DFT results

TASK run on NaSnBr3 (Cmc21), sheet, 2 layers finished: ionization energy = 6.6 eV
HLE16 run on tin zinc oxide SnZnO2 (P-1), (001) surface, 4.4-Å-thick slab finished: ionization energy = 6.6 eV
GGA-PBEsol run on RbReO4 (rubidium perrhenate) (I41/a), (001) surface, 6.5-Å-thick slab finished: ionization energy = 7.5 eV
HSE run on cadmium mercury sulfide CdHgS2 (Pna21), (100) surface, 3.6-Å-thick slab finished: ionization energy = 6.1 eV
HSE run on indium niobium oxide InNbO3 (R-3), sheet, layer number N = 1 finished: ionization energy = 6.1 eV
HSE run on CaClFeO2 (100) (C2/m), 9.4-Å-thick slab (remark: not the ground state) finished: ionization energy = 6.8 eV
HSE run on Ag2CdGeSe3Te (010) (Cm), 12.6-Å-thick slab finished: ionization energy = 6.1 eV
GGA-PBEsol run on rubidium potassium magnesium hydride RbKMgH4 (I4mm), (100) surface, 10.1-Å-thick slab finished: ionization energy = 3.5 eV
GGA-PBEsol run on cesium zinc indium chloride CsZnInCl6 (P312), (11-20) surface, 12.9-Å-thick slab finished: ionization energy = 7.3 eV
DFT-LDA run on Ga3Al2PAs4 (Cm), (010) surface, 8.0 Å film finished: ionization energy = 5.4 eV
GGA-PBEsol run on SnGeO4 (C2/m), (001) surface, 14.8 Å film finished: ionization energy = 8.3 eV
HSE run on In5P4Sb (010) (Cm), 8.5-Å-thick slab finished: ionization energy = 5.5 eV
vdW-DF-cx run on Ge2SeTe, sheet, in-plane strain ε_xx = ε_yy = +0.75% (remark: doubtful) finished: ionization energy = 4.4 eV
MS2 run on CKNS, (010) film, around 13 angstroms thick, outermost sulfur swapped out for tellurium finished: ionization energy = 5.7 eV
r²SCAN run on Sr2YTaO6 (P21/c), (010) surface, 5.9 Å film finished: ionization energy = 5.1 eV
HSE run on As2CuMg2O8 (001) (P-1), 18.6-Å-thick slab finished: ionization energy = 8.8 eV
HSE12s run on Ag2TeO3 (silver tellurite) (P21/c), (001) surface, 7.2-Å-thick slab finished: ionization energy = 5.9 eV
MS-PBEl run on BiFSe2Sr (P4/nmm), sheet, 2L finished: ionization energy = 5.1 eV
GGA-PBEsol run on CaFNSr (11-20) (R3m), 10.8-Å-thick slab finished: ionization energy = 2.7 eV
HSE run on rubidium nickel chloride Rb2NiCl5 (I4mm), (100) surface, 7.0-Å-thick slab finished: ionization energy = 7.6 eV
GGA-PBEsol run on AlAsCa2Ge (010) (P21/m), 8.5-Å-thick slab finished: ionization energy = 3.6 eV
DFT-LDA run on lutetium oxide LuO2 (C2/m), (010) surface, 7.1-Å-thick slab finished: ionization energy = 4.6 eV
GGA-PBEsol run on HgSe (mercuric selenide) (Pmn21), (110) surface, 7.8-Å-thick slab finished: ionization energy = 5.4 eV; vs experiment: HgSe (F-43m): ionisation energy = 5.8 eV (photoelectric threshold)
DFT-LDA run on CuInS2 (copper indium sulfide) (R3m), (11-20) surface, 9.7-Å-thick slab finished: ionization energy = 4.9 eV; vs experiment: CuInS2 (I-42d): ionisation energy = 5.05 eV